Within DFT (LDA), Mg2HgZnO4 (I4mm) is found to have a near-Fermi-level density of states (DOS, window half-width ≈ 0.4 eV) of 0.070 states/eV per atom.
GdSb (I4/mmm) was studied in DFT-PBEsol, where its net magnetic moment μ equals 0.00 μ_B/atom.